Relaxed structures from a DFT study of F on Te's site in free-standing monolayer 2H-MoTe2

They can include metastable forms and reference structures, such as a clean host or a free molecule. Learned potentials proposed many of the starting structures, and made any amorphous part.

A slab (FMo36Te71, charge -2, net moment 1 μB), relaxed in HSE06:
108
Lattice="21.0747 0 0 -10.5374 18.2512 0 0 0 20" pbc="T T F"
Te 0.023 2 8.135
Te 3.572 1.998 8.133
Te -8.716 17.18 8.111
Te 8.723 17.197 8.121
Te 7.051 2.008 8.247
Te 17.549 2.037 8.178
Te -0.013 8.191 8.194
Te 8.768 11.137 8.249
Te 12.292 11.138 8.246
Te -7 14.165 8.22
Te -3.496 14.194 8.243
Te 3.501 14.202 8.247
Te 6.999 14.173 8.219
Te 10.536 14.19 8.241
Te 5.257 17.238 8.245
Te 10.546 2.025 8.275
Te 14.055 2.033 8.263
Te 5.249 5.032 8.277
Te -1.733 5.076 8.287
Te 1.707 5.053 8.283
Te 8.777 5.058 8.262
Te 12.292 5.064 8.263
Te 15.813 5.068 8.262
Te -3.507 8.125 8.252
Te 3.472 8.128 8.257
Te 6.998 8.092 8.266
Te 10.527 8.098 8.272
Te 14.054 8.101 8.272
Te -5.265 11.149 8.261
Te -1.758 11.175 8.267
Te 1.747 11.187 8.253
Te 5.253 11.15 8.259
Te 0.003 14.213 8.259
Te -5.242 17.224 8.255
Te -1.735 17.233 8.251
Te 1.758 17.243 8.254
Mo 10.556 18.128 9.816
Mo 3.49 0.013 9.983
Mo 14.046 0.001 10.039
Mo 17.579 0.021 9.99
Mo 1.89 2.907 9.956
Mo 5.255 2.93 10.027
Mo 15.841 3.017 10.035
Mo 19.279 2.96 9.977
Mo -3.529 6.113 10.037
Mo 3.502 6.105 10.027
Mo 7.028 6.061 10.045
Mo -0.007 6.271 10.034
Mo -5.259 9.127 10.047
Mo -1.75 9.146 10.045
Mo 5.246 9.129 10.043
Mo 8.76 9.118 10.044
Mo 12.291 9.123 10.046
Mo 1.696 9.179 10.043
Mo -3.516 12.187 10.044
Mo 0.002 12.199 10.047
Mo 3.505 12.188 10.042
Mo 7.021 12.173 10.031
Mo 10.533 12.152 10.021
Mo 14.04 12.165 10.033
Mo -8.739 15.223 9.982
Mo -5.261 15.179 10.022
Mo -1.755 15.217 10.045
Mo 1.76 15.225 10.045
Mo 5.269 15.198 10.022
Mo 8.741 15.226 9.982
Mo -3.476 18.244 10.037
Mo 8.78 3.036 10.052
Mo 12.303 3.046 10.054
Mo 10.535 6.065 10.054
Mo 14.044 6.066 10.05
Mo 0.009 18.239 10.051
F 0.011 2.506 11.068
Te -1.73 5.038 11.747
Te 1.712 5 11.725
Te -8.826 17.29 11.744
Te 8.841 17.297 11.736
Te 7.022 2.004 11.833
Te 10.543 2.023 11.832
Te 14.077 2.027 11.825
Te 17.614 2.001 11.835
Te 5.231 5.018 11.791
Te 8.769 5.06 11.841
Te 12.296 5.065 11.845
Te 15.828 5.056 11.821
Te -3.503 8.116 11.835
Te 3.47 8.114 11.817
Te 6.995 8.095 11.824
Te 10.525 8.108 11.826
Te 14.054 8.105 11.826
Te -5.275 11.161 11.823
Te -1.761 11.175 11.825
Te 1.752 11.185 11.836
Te 5.264 11.159 11.82
Te 8.775 11.158 11.817
Te 12.283 11.159 11.823
Te -7.038 14.207 11.808
Te -3.517 14.206 11.831
Te 0.003 14.215 11.833
Te 3.522 14.211 11.826
Te 7.037 14.213 11.807
Te 10.536 14.23 11.751
Te -5.291 17.235 11.774
Te -1.751 17.234 11.839
Te 1.771 17.242 11.838
Te 5.303 17.244 11.79
Te 3.49 1.966 11.857
Te -0.01 8.18 11.889

A slab (FMo36Te71, charge -1), relaxed in HSE06:
108
Lattice="21.0747 0 0 -10.5374 18.2512 0 0 0 20" pbc="T T F"
Te 0.002 2.03 7.968
Te 7.019 2.035 8.425
Te 10.54 2.031 8.435
Te 14.06 2.034 8.426
Te 3.468 2.082 8.41
Te 17.611 2.082 8.414
Te -1.78 5.001 8.414
Te 1.784 5.002 8.411
Te 5.288 5.079 8.401
Te 15.79 5.079 8.403
Te -3.513 8.1 8.423
Te 0.002 8.095 8.384
Te 3.517 8.101 8.424
Te 10.539 8.11 8.449
Te -1.756 11.145 8.433
Te 1.761 11.145 8.434
Te -5.27 11.151 8.433
Te 5.274 11.151 8.435
Te -7.033 14.197 8.423
Te -3.518 14.197 8.434
Te 0.003 14.195 8.421
Te 3.524 14.198 8.436
Te 7.038 14.198 8.425
Te 10.539 14.173 8.402
Te -8.853 17.249 8.415
Te -5.282 17.244 8.384
Te -1.76 17.242 8.434
Te 1.765 17.243 8.435
Te 5.286 17.245 8.387
Te 8.856 17.249 8.416
Te 8.786 5.069 8.453
Te 12.293 5.069 8.454
Te 7.028 8.113 8.453
Te 14.05 8.112 8.452
Te 12.297 11.15 8.452
Te 8.782 11.15 8.453
Mo 3.492 0.014 10.144
Mo 17.588 0.013 10.147
Mo 0.001 0.357 10.069
Mo -1.45 2.865 10.069
Mo 1.459 2.868 10.068
Mo 0.003 6.057 10.144
Mo 6.991 -0.001 10.202
Mo 10.539 0.008 10.218
Mo 14.088 0 10.204
Mo 8.779 3.029 10.226
Mo 12.3 3.029 10.226
Mo 5.274 3.089 10.196
Mo 15.803 3.09 10.198
Mo 3.558 6.063 10.196
Mo 7.014 6.076 10.229
Mo 10.539 6.088 10.239
Mo 14.064 6.076 10.229
Mo 17.52 6.065 10.197
Mo -5.254 9.128 10.224
Mo -1.738 9.093 10.201
Mo 1.741 9.094 10.202
Mo 5.258 9.128 10.226
Mo 8.787 9.122 10.239
Mo 12.291 9.122 10.238
Mo -7.013 12.176 10.224
Mo -3.518 12.162 10.216
Mo 0.002 12.17 10.211
Mo 3.523 12.162 10.218
Mo 7.018 12.176 10.226
Mo 10.54 12.18 10.229
Mo -5.286 15.238 10.201
Mo -1.751 15.207 10.211
Mo 1.756 15.207 10.212
Mo 5.291 15.239 10.204
Mo 8.822 15.177 10.198
Mo 12.258 15.177 10.197
F 0.004 2.032 11.595
Te 3.369 2.055 11.895
Te 17.713 2.056 11.896
Te -1.704 4.927 11.892
Te 1.71 4.929 11.894
Te 8.884 17.35 11.894
Te -8.879 17.35 11.892
Te 6.986 2.024 11.994
Te 10.539 2.022 12.014
Te 14.092 2.024 11.997
Te 5.257 5.061 12.021
Te 8.775 5.059 12.013
Te 12.303 5.059 12.013
Te 15.821 5.063 12.022
Te 0.002 8.038 11.979
Te -3.488 8.079 11.995
Te 3.491 8.078 11.994
Te 7.015 8.109 12.013
Te 10.54 8.111 12.032
Te 14.064 8.11 12.013
Te -1.75 11.132 11.986
Te 1.754 11.132 11.987
Te -5.262 11.155 12.013
Te 5.266 11.155 12.014
Te 8.779 11.164 12.013
Te 12.302 11.163 12.012
Te -7.039 14.229 11.996
Te -3.527 14.209 11.986
Te 0.002 14.194 12.002
Te 3.531 14.209 11.988
Te 7.045 14.23 11.997
Te 10.541 14.208 12.022
Te -1.775 17.243 11.987
Te 1.779 17.243 11.988
Te -5.33 17.273 11.979
Te 5.335 17.273 11.981

A slab (FMo36Te71, charge -2, net moment 1 μB), relaxed in HSE06:
108
Lattice="21.0747 0 0 -10.5374 18.2512 0 0 0 20" pbc="T T F"
Te 17.416 2 8.093
Te -1.805 5.21 8.092
Te 3.584 1.973 8.207
Te 13.977 2.009 8.235
Te -0.066 2.066 8.246
Te -3.532 8.184 8.234
Te -0.002 8.162 8.235
Te -8.698 17.203 8.207
Te 5.225 17.215 8.237
Te 7.039 2.018 8.286
Te 10.519 2.021 8.279
Te 1.718 4.952 8.336
Te 5.248 5.049 8.297
Te 8.764 5.071 8.288
Te 12.266 5.075 8.27
Te 15.788 5.08 8.266
Te 3.499 8.079 8.29
Te 7.008 8.105 8.31
Te 10.519 8.123 8.298
Te 14.031 8.134 8.269
Te -5.271 11.174 8.278
Te -1.751 11.183 8.263
Te 1.767 11.153 8.288
Te 5.273 11.152 8.305
Te 8.778 11.172 8.31
Te 12.284 11.168 8.288
Te -7.009 14.189 8.286
Te -3.491 14.19 8.27
Te 0.01 14.191 8.279
Te 3.518 14.188 8.288
Te 7.046 14.224 8.29
Te 10.545 14.225 8.298
Te -5.213 17.205 8.268
Te -1.741 17.222 8.27
Te 1.734 17.219 8.264
Te 8.864 17.33 8.338
Mo 19.046 3.2 9.818
Mo 0.272 0.022 10.035
Mo 17.463 0.049 10.003
Mo 1.873 2.797 10.034
Mo 15.75 2.987 9.994
Mo -0.091 6.146 10.001
Mo 14.018 6.103 10.038
Mo -3.492 6.16 9.993
Mo -1.766 9.167 10.039
Mo -6.963 18.216 10.047
Mo 3.472 18.24 10.04
Mo 5.265 2.999 10.069
Mo 8.781 3.043 10.072
Mo 12.272 3.041 10.053
Mo 3.498 6.054 10.073
Mo 7.011 6.062 10.083
Mo 10.52 6.083 10.072
Mo -5.277 9.146 10.052
Mo 1.75 9.119 10.063
Mo 5.245 9.115 10.085
Mo 8.768 9.133 10.087
Mo 12.286 9.142 10.072
Mo -7.026 12.167 10.071
Mo -3.501 12.179 10.062
Mo 0.001 12.17 10.066
Mo 3.513 12.168 10.079
Mo 7.023 12.194 10.085
Mo 10.549 12.191 10.083
Mo -8.745 15.234 10.069
Mo -5.234 15.19 10.064
Mo -1.745 15.203 10.066
Mo 1.755 15.208 10.066
Mo 5.271 15.218 10.064
Mo 8.799 15.237 10.074
Mo -3.478 18.232 10.064
Mo -0.004 18.237 10.063
F 0.427 1.781 11.229
Te 1.649 4.93 11.74
Te 15.827 5.058 11.75
Te 8.849 17.4 11.741
Te 10.539 2.021 11.848
Te 14.04 2.023 11.827
Te 17.574 2.06 11.78
Te -1.777 5.044 11.779
Te 12.296 5.07 11.841
Te -3.512 8.123 11.826
Te -0.025 8.11 11.833
Te 14.052 8.11 11.841
Te -5.261 11.156 11.847
Te -1.754 11.157 11.849
Te -5.226 17.213 11.848
Te 5.257 17.261 11.834
Te 3.567 1.949 11.907
Te 7.037 2.012 11.85
Te 5.234 5.037 11.857
Te 8.774 5.064 11.866
Te 3.477 8.073 11.861
Te 7.006 8.101 11.864
Te 10.533 8.115 11.858
Te 1.753 11.142 11.852
Te 5.266 11.155 11.864
Te 8.781 11.175 11.864
Te 12.295 11.163 11.865
Te -7.005 14.193 11.85
Te -3.492 14.187 11.859
Te 0.009 14.19 11.854
Te 3.521 14.204 11.853
Te 7.04 14.246 11.862
Te 10.549 14.242 11.857
Te -8.684 17.229 11.908
Te -1.739 17.224 11.859
Te 1.755 17.235 11.85

A slab (FMo36Te71, charge -2, net moment 1 μB), relaxed in HSE06:
108
Lattice="21.0747 0 0 -10.5374 18.2512 0 0 0 20" pbc="T T F"
Te 0.105 2.083 8.018
Te 3.613 2.001 8.186
Te 1.774 5.159 8.196
Te 7.063 2.014 8.325
Te 14.04 2.016 8.335
Te 5.285 5.08 8.309
Te -3.524 8.142 8.344
Te -0.026 8.12 8.329
Te 3.511 8.147 8.324
Te -7.006 14.182 8.344
Te 7 14.178 8.326
Te -5.259 17.214 8.329
Te 5.295 17.243 8.341
Te 10.548 2.024 8.359
Te 17.606 2.08 8.393
Te -1.81 4.987 8.409
Te 8.797 5.072 8.353
Te 12.303 5.069 8.387
Te 15.794 5.085 8.374
Te 7.03 8.123 8.355
Te 10.547 8.12 8.386
Te 14.057 8.127 8.393
Te -5.267 11.163 8.387
Te -1.76 11.156 8.378
Te 1.748 11.164 8.351
Te 5.262 11.156 8.358
Te 8.776 11.161 8.385
Te 12.301 11.163 8.396
Te -3.507 14.193 8.376
Te 0.002 14.195 8.359
Te 3.516 14.2 8.369
Te 10.547 14.188 8.381
Te -8.844 17.238 8.386
Te -1.741 17.227 8.35
Te 1.77 17.236 8.367
Te 8.879 17.251 8.418
Mo 1.822 3.058 9.846
Mo 3.526 0.032 10.069
Mo 10.538 -0.001 10.144
Mo 14.075 -0.001 10.142
Mo 17.571 0.007 10.118
Mo 0.035 0.369 10.081
Mo -1.46 2.822 10.081
Mo 5.271 3.03 10.065
Mo 8.784 3.039 10.134
Mo 15.729 3.048 10.144
Mo 0.022 6.071 10.073
Mo 3.503 6.092 10.065
Mo 7.025 6.081 10.121
Mo -1.763 9.115 10.149
Mo 1.741 9.126 10.12
Mo 5.258 9.123 10.135
Mo 3.505 12.16 10.145
Mo 8.722 15.127 10.145
Mo -5.274 15.212 10.147
Mo -1.744 15.213 10.15
Mo 1.752 15.207 10.147
Mo 5.283 15.218 10.143
Mo -3.506 18.242 10.119
Mo 12.3 3.015 10.154
Mo 10.532 6.08 10.158
Mo 14.048 6.098 10.17
Mo -3.559 6.168 10.158
Mo -5.251 9.145 10.175
Mo 8.772 9.125 10.159
Mo 12.301 9.134 10.176
Mo -7.007 12.191 10.174
Mo -3.508 12.173 10.166
Mo 0.006 12.174 10.15
Mo 6.995 12.176 10.155
Mo 10.534 12.163 10.17
Mo -8.725 15.153 10.156
F -0.288 1.871 11.584
Te 3.421 2.058 11.808
Te -1.722 4.951 11.82
Te 1.737 4.958 11.795
Te -8.828 17.334 11.841
Te 8.878 17.289 11.832
Te 6.99 2.03 11.89
Te 10.527 2.024 11.931
Te 17.636 2.061 11.853
Te 5.236 5.051 11.861
Te 8.762 5.063 11.925
Te 12.292 5.057 11.937
Te 15.808 5.066 11.945
Te 0.003 8.056 11.899
Te 3.488 8.075 11.894
Te 7.005 8.096 11.923
Te 10.531 8.11 11.945
Te -1.743 11.145 11.935
Te 1.753 11.135 11.926
Te 5.251 11.138 11.934
Te 8.762 11.158 11.94
Te -3.509 14.214 11.936
Te 0.004 14.197 11.94
Te 3.519 14.2 11.922
Te 10.539 14.21 11.938
Te -1.764 17.246 11.926
Te 1.771 17.24 11.923
Te -5.301 17.272 11.895
Te 5.315 17.256 11.926
Te 14.049 2.008 11.958
Te -3.497 8.132 11.982
Te 14.06 8.12 11.958
Te -5.26 11.169 11.961
Te 12.298 11.168 11.954
Te -7.001 14.212 11.978
Te 6.997 14.191 11.97

A slab (FMo36Te71, charge -2, net moment 1 μB), relaxed in rev-vdW-DF2:
108
Lattice="21.2289 0 0 -10.6145 18.3848 0 0 0 20" pbc="T T F"
Te 0.077 2.087 7.97
Te 3.591 2.041 8.231
Te 1.795 5.152 8.233
Te 7.096 2.035 8.349
Te 5.324 5.116 8.319
Te -0.017 8.164 8.334
Te 3.542 8.191 8.348
Te -5.32 17.351 8.334
Te 10.624 2.041 8.375
Te 14.162 2.043 8.365
Te 17.75 2.101 8.422
Te -1.798 4.989 8.431
Te 8.858 5.107 8.377
Te 12.395 5.106 8.406
Te 15.915 5.12 8.369
Te -3.539 8.157 8.378
Te 7.084 8.18 8.377
Te 10.626 8.177 8.396
Te 14.164 8.178 8.412
Te -5.305 11.236 8.395
Te -1.774 11.227 8.391
Te 1.766 11.24 8.367
Te 5.311 11.243 8.374
Te 8.851 11.244 8.405
Te 12.396 11.24 8.412
Te -7.088 14.304 8.378
Te -3.547 14.298 8.391
Te 0 14.299 8.371
Te 3.549 14.307 8.383
Te 7.081 14.306 8.364
Te 10.623 14.286 8.369
Te -8.961 17.396 8.432
Te -1.766 17.357 8.367
Te 1.782 17.368 8.383
Te 5.334 17.378 8.354
Te 8.927 17.385 8.422
Mo 1.731 3.04 9.902
Mo 3.539 0.045 10.105
Mo -0.057 0.434 10.12
Mo -1.422 2.797 10.12
Mo 5.296 3.072 10.114
Mo 0.039 6.105 10.105
Mo 3.541 6.115 10.113
Mo 10.61 0.001 10.181
Mo 14.182 0.004 10.181
Mo 17.701 0.005 10.159
Mo 12.392 3.038 10.194
Mo 8.845 3.056 10.176
Mo 15.871 3.112 10.184
Mo 7.07 6.123 10.166
Mo 10.611 6.131 10.199
Mo 14.169 6.129 10.209
Mo 17.64 6.137 10.197
Mo -5.28 9.201 10.21
Mo -1.761 9.163 10.182
Mo 1.753 9.182 10.157
Mo 5.3 9.195 10.176
Mo 8.847 9.187 10.198
Mo 12.387 9.194 10.214
Mo -7.054 12.275 10.21
Mo -3.54 12.255 10.199
Mo 0.005 12.26 10.183
Mo 3.538 12.251 10.181
Mo 7.059 12.275 10.193
Mo 10.624 12.269 10.208
Mo -5.328 15.34 10.182
Mo -1.763 15.322 10.183
Mo 1.766 15.318 10.182
Mo 5.326 15.343 10.181
Mo 8.861 15.252 10.183
Mo 12.366 15.271 10.197
Mo -3.555 18.374 10.157
F -0.386 1.82 11.762
Te 3.406 2.081 11.866
Te 17.777 2.079 11.918
Te -1.705 4.951 11.88
Te 1.737 4.972 11.865
Te 5.278 5.089 11.945
Te 8.921 17.419 11.917
Te -8.947 17.496 11.88
Te 7.028 2.043 11.953
Te 10.605 2.037 11.994
Te 14.172 2.033 12.009
Te 8.827 5.097 11.987
Te 12.386 5.095 11.998
Te 15.929 5.102 12.03
Te 0.01 8.1 11.96
Te 3.515 8.129 11.953
Te -3.511 8.151 12.018
Te 7.06 8.159 11.986
Te 10.612 8.169 12.014
Te 14.169 8.174 12.013
Te -5.295 11.242 12.02
Te -1.757 11.216 11.987
Te 1.767 11.213 11.98
Te 5.298 11.229 11.994
Te 8.837 11.242 11.998
Te 12.395 11.247 12.013
Te -7.08 14.332 12.018
Te -3.548 14.318 11.987
Te 0.001 14.299 11.994
Te 3.549 14.306 11.979
Te 7.078 14.319 12.009
Te 10.614 14.307 12.029
Te -5.364 17.407 11.96
Te -1.788 17.372 11.98
Te 1.781 17.368 11.98
Te 5.353 17.389 11.992
